Simulation summary

Q: What does r²SCAN+rVV10 give for Al3Ni2Ca [P6/mmm]?
A: The density is 4.13 g/cm^3, the ΔE vs. competing phases is 82 meV per atom, the atomisation energy per atom is 4.34 eV per atom and the electronic density of states at the Fermi level N(EF) is 0.63 per eV per atom.

Task: estimate the r²SCAN+rVV10 result for CuNaS [Cmcm].
Answer: density 3.11 g/cm^3, ΔE vs. competing phases 96 meV per atom and atomisation energy per atom 3.49 eV per atom